At the r²SCAN+U level, W2Y5O12 (C2/m, #12) shows a surface oxygen vacancy formation energy of 5.13 eV.

At the r2SCAN level, V2ZrCaO8 (I-4m2, #119) shows a surface oxygen vacancy formation energy of 3.80 eV.